First-principles data

Within MACE-MPA-0 (machine-learned potential), PbZrTe$_3$ in P4mm (remark: doubtful: it relaxed to a cell whose proportions differ from the given one's by over 8%; without LO-TO splitting) is found to have a highest zone-center phonon of 214 cm⁻¹.
TiCrC in P3m1 was studied in LDA (remark: doubtful: it includes the strain energy of another functional's geometry), where its formation energy equals -0.4 eV per atom.
Within MACE-MPA-0 (machine-learned potential), Ni8GeSi7 in Pm (-1% biaxial strain in the (100) plane) is found to have an energy relative to the unstrained cell of 1.926 meV/atom and a mean in-plane stress, positive in tension of -2.552 GPa.
InAlNSb in Cm was studied in rVV10, where its volume equals 21 Å³ per atom.
eta-Hf$_3$N$_2$ (uniaxial [0001] strain of -1%) was studied in PW91, where its theoretical band gap equals 0.0 eV.
IrNiSi in Amm2 was studied in RPBE, where its volume equals 13 Å³ per atom.
Within PBEsol, MoAg in Pm$\bar{3}$m (remark: doubtful) is found to have a mean Fermi velocity of 3.914 10⁵ m/s.
Within MACE-MPA-0 (machine-learned potential), ordered Ba0.5Sr0.5HfO3 in P4/nbm is found to have a volume of 14 Å³ per atom.
ZrSnSe$_4$ in P$\bar{3}$m1 (biaxial ε$_∥$ = +1%, (0001) plane) was studied in r2SCAN+D3(BJ), where its strain normal to the (0001) plane equals -0.610 %.
3C-SiC in F-43m (+3.6% shear strain between [001] and [110]) was studied in GW (G₀W₀@PBE), where its theoretical smallest direct gap equals 5.328 eV. As measured, unstrained SiC (3C, F-43m) has a smallest direct gap of 5.8 eV (X5v-X1c critical point transition, assigned with band calculation, reflectivity).
Within PBE, Ti2SiN4 in Cc (remark: doubtful: it relaxed to a cell whose proportions differ from the given one's by over 8%) is found to have a volume of 12 Å³ per atom.
Within PBE, VWO$_5$ in I4mm (at 6 GPa) (remark: doubtful) is found to have a magnetic moment of 0.0 μB per atom.
A nanosheet of InSe (+0.75% equibiaxial in-plane strain) was studied in PBE+D3(BJ)+SOC, where its ionization energy equals 5.9 eV.
GaAlWO6 in P-421m (+0.5% biaxial strain in the (001) plane) was studied in PBE, where its lattice constant a equals 4.610 Å, its lattice constant c equals 8.826 Å, its density equals 6.665 g/cm³, its mean distance to the nearest neighbour equals 1.920 Å, its shortest distance from Ga to its first shell of neighbours equals 1.988 Å and its longest distance from Ga to its first shell of neighbours equals 2.033 Å.
Within MACE-MPA-0 (machine-learned potential), Ag2InAl3 in Fmm2 is found to have a formation energy of 0.1 eV per atom.
Within PBEsol, Pd$_3$Cu in Cmmm (fixed Ni$_3$Cu cell) (remark: doubtful) is found to have a mean Fermi velocity of 4.664 10⁵ m/s.